Compound  System  Functional  Result
HiPr-amd adsorbed on Al-terminated θ-CuAl2(001)  HiPr-amd: N,N'-diisopropylacetamidine  rev-vdW-DF2  shortest adsorbate-to-substrate C–Al bond distance 2.07 Å; shortest adsorbate-to-substrate N–Al bond distance 1.99 Å; longest carbon-carbon bond length in the adsorbate 1.53 Å; longest C–N bond in the adsorbed species 1.58 Å
CO on Al-terminated RuAl(100)  -  rev-vdW-DF2  shortest adsorbate-to-substrate C–Al bond distance 2.02 Å; C-O bond length of the adsorbed species 1.16 Å
CH3CHCH3 on Al-terminated Al3Ti(110)  -  rev-vdW-DF2  shortest adsorbate-to-substrate C–Al bond distance 2.05 Å; d_C–C of the adsorbed species 1.53 Å